Computed values

substitutional ruthenium on an copper site in a-Cu50Zr50, site-averaged / r2SCAN meta-GGA (remark: not checked against measurements; a learned potential made the glass; some hops end in hardly any well; only 2 sites gave a value; sites were chosen for an easy hop of the host's atom) / vacancy-mediated migration barrier into an adjacent Cu vacancy 1.21 eV